Calculated properties

molybdenum thermal ALD on the Mo(110) surface by alternating Mo(CH2CHCHCH2)3 and H2O pulses, doses: 10 Pa for 2 s then 100 Pa for 10 s, with 5 s purges by a mean-field microkinetic model on optB88-vdW//rev-vdW-DF2 (worse than guessing on published processes) (remark: this model missed its lab check; the precursor already loosens a ligand as it lands; the model has no sink for the precursor's carbon, so any that stays limits growth; saturation is unsure, as dense layers rebuild the surface; self-limited growth, with solid Mo2C favoured) -> net Mo growth per cycle (400 °C) 0.61 atoms/nm²